| formula | case | theory | result |
|---|---|---|---|
| CO₂* on CO-precovered Rh(111), 9.9 CO nm⁻² | 1.01 nm² cell | rev-vdW-DF2 | longest O-C bond length within the adsorbate 1.18 Å |
| BHOC(CH3)(CHC(CH3)(O)) adsorbed on Mo(110) | - | rev-vdW-DF2 | longest O-C bond length within the adsorbate 1.46 Å; longest C-C bond length within the adsorbate 1.51 Å |